DFT results

La2Ni4Zn3Ge3 in P6/mmm, hexagonal | DFT-PBEsol | volume: 16 Å³/atom
SnGe4SeTe4 in Cm, monoclinic | PET-OMAD-S (machine-learned potential) | shear modulus (Hill average): 23.84 GPa | Young's modulus (Hill average): 59.23 GPa | Poisson's ratio (Hill average): 0.242 | longitudinal speed of sound in a polycrystal: 3.329 km/s | transverse speed of sound in a polycrystal: 1.943 km/s | elastic Debye temperature: 215.9 K
H3OF, 2D sheet | rSCAN | electron affinity: 1.4 eV
ordered SrI0.25Cl1.75 in Pm, monoclinic | DFT (LDA) (remark: without LO-TO splitting) | highest zone-center phonon frequency: 232 cm-1
Sn3N4 in I-43d, cubic | SevenNet-l3i5 (machine-learned potential) | volume: 16 Å³/atom
HgZn4S5 in R3m | DFT-r2SCAN (remark: doubtful: it includes the strain energy of another functional's geometry) | formation energy: -0.8 eV/atom
SrGa2 in P6/mmm, hexagonal, -1.5% uniaxial deformation along [1-100] | DFT-r2SCAN | volume: 25 Å³/atom
ordered PtGe0.5Si0.5 in Pmc21, orthorhombic | DFT-PBE | lattice constant a: 3.696 Å | lattice constant b: 6.090 Å | lattice constant c: 5.741 Å | density: 12.61 g/cm³ | mean distance to the nearest neighbour: 2.457 Å | shortest distance from Pt to its first shell of neighbours: 2.415 Å
Ce3ZrO8 in C2/m, monoclinic | HSE03 | calculated band gap: 3.4 eV
In4GaAlN6 in P3m1, trigonal | RPBE | mean electron effective mass: 0.07 m_e
Hf2Zr2N3 in R3m, rhombohedral | TPSS | density of states within about 0.2 eV of the Fermi level: 0.638 states/eV per atom
GaTe, 2D sheet, in-plane strain: +2.4%, biaxial | HSE06@PBE | electron affinity: 3.6 eV
Sc2GaAl3N6 in Cm, -1% biaxial strain in the (100) plane | DFT-PBE | calculated band gap: 1.4 eV
InF3 in Pm-3m | LDA (VWN) | calculated band gap: 3.3 eV; vs experiment: InF3 (R-3c): band gap 8.2 eV
Zr10Al3Sb3 in P-62m, hexagonal, under biaxial strain of -2.4% in the (0001) plane | AM05 | density of states within about 0.4 eV of the Fermi level: 0.654 states/eV per atom
Cu2CdSiSe4 in I-4, +2.4% biaxial strain in the (001) plane | RPBE | mean electron effective mass: 0.10 m_e